Simulation summary

Q: What does LDA give for a sheet of Ge2Sc2Se5 (P-3m1) (1 layer)?
A: The EA is 5.18 eV.

Task: estimate the MS2 result for a sheet of HfS2.
Answer: EA 5.13 eV